Simulation summary

Cs$_2$AcLaSe$_2$S$_2$ (space group P2/m) by TM → volume 35.1 Å³ per atom
PtSi$_2$ (platinum silicide) (space group Fm$\bar{3}$m) by HSE12+SOC → lowest optical phonon at the zone centre (negative if imaginary) 268.9 cm⁻¹
CuC$_2$N$_2$S$_2$ (space group C2/m) by rVV10 → formation energy 0.16 eV per atom
InBiTa2O8 (space group P-1), -1.6% biaxial strain in the (001) plane by HSE06 → volume 12.5 Å³ per atom
wurtzite BeO (space group P63mc), +2.25% shear strain between [1-100] and [11-20] by PET-MAD-S 1.6 (machine-learned potential) → energy relative to the unstrained cell 1.752 meV/atom, shear stress 3.667 GPa
ordered In$_{0.25}$Al$_{0.75}$As$_{0.25}$Sb$_{0.75}$ (space group Cm), +3% biaxial strain in the (001) plane by BLYP → calculated smallest direct gap 0.250 eV
ordered SnTe$_{0.25}$Se$_{0.25}$S$_{1.5}$ (space group R3m) by PBEsol+D3(BJ) → shear modulus (Hill average) 25.23 GPa, Young's modulus (Hill average) 63.49 GPa, highest zone-centre vibration of the computed cell 313.4 cm⁻¹, energy of mixing from Sn2SeS3 and Sn2TeS3 in the R-3m structure 3.448 meV/atom, Poisson's ratio (Hill average) 0.258, longitudinal speed of sound in a polycrystal 3.874 km/s
PdAuO$_2$ (palladium gold oxide) (space group R$\bar{3}$m), on the lattice of PdGaO2 by HSE06 → density of states within about 0.2 eV of the Fermi level 0.698 states/eV per atom, mean Fermi velocity 3.667 10⁵ m/s
Ga2Al2As2PSb (space group P2) by HISS → electron effective mass 0.19 electron masses
BaHfBi$_2$ intermetallic (space group R$\bar{3}$m), +1% biaxial strain in the (0001) plane by PET-OMat-S (machine-learned potential) → energy relative to the unstrained cell 1.273 meV/atom, mean in-plane stress, positive in tension 0.577 GPa
ordered In$_{0.6}$Ga$_{0.2}$Al$_{0.2}$Sb (space group Imm2) by PBEsol → formation energy -0.08 eV per atom
PrMn2GeSi (space group I4mm) by PBEsol (remark: without LO-TO splitting) → highest zone-center phonon 389 cm⁻¹